DFT results

ZnRh5Sc2Si2 in P4/mbm, No. 127 | r2SCAN meta-GGA | interband contribution to ε_2 at 0.5 eV 60 | interband contribution to ε_2 at 0.75 eV 50 | interband contribution to ε_2 at 1 eV 39 | interband contribution to ε_2 at 1.25 eV 36 | interband contribution to ε_2 at 1.5 eV 29 | interband contribution to ε_2 at 2 eV 18
Y6InGe2Se3 in C2/m | r2SCAN+rVV10 | interband contribution to ε_2 at 3 eV 7.5 | interband contribution to ε_2 at 5 eV 6.9
ZnCu4Ti in Pmmm, No. 47 | r2SCAN meta-GGA | interband contribution to ε_2 at 3 eV 13 | interband contribution to ε_2 at 5 eV 7.3
Zn3AuPdIrZr3 in P-6, No. 174 | r2SCAN meta-GGA | interband contribution to ε_2 at 0.5 eV 112 | interband contribution to ε_2 at 0.75 eV 50 | interband contribution to ε_2 at 1 eV 28 | interband contribution to ε_2 at 1.25 eV 23 | interband contribution to ε_2 at 1.5 eV 24 | interband contribution to ε_2 at 2 eV 25
Ga5RuNi4 in P4/mmm, No. 123 | r2SCAN meta-GGA | interband contribution to ε_2 at 0.5 eV 56 | interband contribution to ε_2 at 0.75 eV 43 | interband contribution to ε_2 at 1 eV 21 | interband contribution to ε_2 at 1.25 eV 14 | interband contribution to ε_2 at 1.5 eV 12 | interband contribution to ε_2 at 2 eV 14
Ga2Sc4O in P2_1/m, No. 11 | r2SCAN meta-GGA | interband contribution to ε_2 at 0.5 eV 37 | interband contribution to ε_2 at 0.75 eV 33 | interband contribution to ε_2 at 1 eV 36 | interband contribution to ε_2 at 1.25 eV 30 | interband contribution to ε_2 at 1.5 eV 25 | interband contribution to ε_2 at 2 eV 14
barium nitride (Ba3N2) in P-3m1, No. 164 | r2SCAN+rVV10 | interband contribution to ε_2 at 0.5 eV 1.9 | interband contribution to ε_2 at 0.75 eV 15 | interband contribution to ε_2 at 1 eV 11 | interband contribution to ε_2 at 1.25 eV 11 | interband contribution to ε_2 at 1.5 eV 8.0 | interband contribution to ε_2 at 2 eV 4.6
Mg7Ba2 in R-3m, No. 166 | r2SCAN meta-GGA | interband contribution to ε_2 at 0.5 eV 92 | interband contribution to ε_2 at 0.75 eV 51 | interband contribution to ε_2 at 1 eV 33 | interband contribution to ε_2 at 1.25 eV 23 | interband contribution to ε_2 at 1.5 eV 20 | interband contribution to ε_2 at 2 eV 15